Calculated properties

SrNi3O6 (C2/m, monoclinic) by r2SCAN+rVV10 -> highest magnetic moment on any atom 1.60 μB, saturation magnetic polarisation Js 0.00 T, lowest energy among non-FM spin configurations, referenced to FM -8 meV per magnetic atom